First-principles data

r2SCAN meta-GGA run on a Si dangling bond (backed by three O) near the interface of SiO2 on Si0.5Ge0.5(001) strained to Si, 3.6 Å into the amorphous SiO2 from interface 2, total charge 0, reaction: Si-H + NH3 → Si-NH2 + H2 (remark: one path at one site in one model; not checked against measurements) finished: transition-state energy ETS referenced to the isolated neutral passivated dangling bond and NH3(g) = 1.38 eV